DFT results

PBEsol run on Cu26Pb (Fm-3m, No. 225) finished: volume per atom = 11.8 Å³ per atom
r2SCAN run on AlSi31 (I-43m, No. 217) finished: volume per atom = 20.3 Å³ per atom